Simulation summary

- Ti4NbC3N2 (Immm): r2SCAN meta-GGA spread of the superconducting gap over the Fermi surface in r2SCAN, with any correction for spin-orbit coupling 73 %, London penetration depth without defects in r2SCAN, with any correction for spin-orbit coupling 45 nm, coherence length without defects in r2SCAN, with any correction for spin-orbit coupling 83 nm, product of λ and the phonons' mean square energy in r2SCAN, with any correction for spin-orbit coupling 1348 meV², logarithmic mean energy of the phonons that couple 38.2 meV
- Nb2CaCN2 (P-3m1): r2SCAN meta-GGA spread of the superconducting gap over the Fermi surface in r2SCAN, with any correction for spin-orbit coupling 22 %, London penetration depth without defects in r2SCAN, with any correction for spin-orbit coupling 78 nm, coherence length without defects in r2SCAN, with any correction for spin-orbit coupling 39 nm, product of λ and the phonons' mean square energy in r2SCAN, with any correction for spin-orbit coupling 924 meV², logarithmic mean energy of the phonons that couple in r2SCAN, with any correction for spin-orbit coupling 20.8 meV
- Ti4SiN3 (P6_3/mmc): r2SCAN meta-GGA spread of the superconducting gap over the Fermi surface in r2SCAN, with any correction for spin-orbit coupling 43 %, London penetration depth without defects in r2SCAN, with any correction for spin-orbit coupling 58 nm, coherence length without defects 54 nm, product of λ and the phonons' mean square energy in r2SCAN, with any correction for spin-orbit coupling 1069 meV², logarithmic mean energy of the phonons that couple in r2SCAN, with any correction for spin-orbit coupling 32.0 meV
- Ti5ON4 (P6_3/mmc): r2SCAN meta-GGA spread of the superconducting gap over the Fermi surface in r2SCAN, with any correction for spin-orbit coupling 39 %, London penetration depth without defects in r2SCAN, with any correction for spin-orbit coupling 59 nm, coherence length without defects in r2SCAN, with any correction for spin-orbit coupling 24 nm, product of λ and the phonons' mean square energy in r2SCAN, with any correction for spin-orbit coupling 1184 meV², logarithmic mean energy of the phonons that couple in r2SCAN, with any correction for spin-orbit coupling 30.7 meV, depairing current density without defects 121 MA/cm²
- Tc5Si3 (P4/mmm): r2SCAN meta-GGA spread of the superconducting gap over the Fermi surface in r2SCAN, with any correction for spin-orbit coupling 169 %, London penetration depth without defects in r2SCAN, with any correction for spin-orbit coupling 46 nm, coherence length without defects in r2SCAN, with any correction for spin-orbit coupling 286 nm, product of λ and the phonons' mean square energy in r2SCAN, with any correction for spin-orbit coupling 340 meV², logarithmic mean energy of the phonons that couple in r2SCAN, with any correction for spin-orbit coupling 22.3 meV
- AlB2-type yttrium diboride: r2SCAN meta-GGA spread of the superconducting gap over the Fermi surface in r2SCAN, with any correction for spin-orbit coupling 76 %, London penetration depth without defects in r2SCAN, with any correction for spin-orbit coupling 45 nm, coherence length without defects in r2SCAN, with any correction for spin-orbit coupling 739 nm, product of λ and the phonons' mean square energy in r2SCAN, with any correction for spin-orbit coupling 1009 meV², logarithmic mean energy of the phonons that couple in r2SCAN, with any correction for spin-orbit coupling 39.2 meV
- Be4Cu (P2_1/m): r2SCAN meta-GGA spread of the superconducting gap over the Fermi surface in r2SCAN, with any correction for spin-orbit coupling 60 %, London penetration depth without defects in r2SCAN, with any correction for spin-orbit coupling 33 nm, coherence length without defects in r2SCAN, with any correction for spin-orbit coupling 667 nm, product of λ and the phonons' mean square energy in r2SCAN, with any correction for spin-orbit coupling 1126 meV², logarithmic mean energy of the phonons that couple 40.1 meV
- Nb2Ti3C3N2 (P-3m1): r2SCAN meta-GGA spread of the superconducting gap over the Fermi surface in r2SCAN, with any correction for spin-orbit coupling 36 %, London penetration depth without defects in r2SCAN, with any correction for spin-orbit coupling 71 nm, coherence length without defects in r2SCAN, with any correction for spin-orbit coupling 25 nm, product of λ and the phonons' mean square energy in r2SCAN, with any correction for spin-orbit coupling 1264 meV², logarithmic mean energy of the phonons that couple in r2SCAN, with any correction for spin-orbit coupling 31.0 meV
- hexagonal niobium diboride: r2SCAN meta-GGA spread of the superconducting gap over the Fermi surface in r2SCAN, with any correction for spin-orbit coupling 50 %, London penetration depth without defects in r2SCAN, with any correction for spin-orbit coupling 31 nm, coherence length without defects in r2SCAN, with any correction for spin-orbit coupling 53 nm, product of λ and the phonons' mean square energy in r2SCAN, with any correction for spin-orbit coupling 1533 meV², logarithmic mean energy of the phonons that couple in r2SCAN, with any correction for spin-orbit coupling 30.1 meV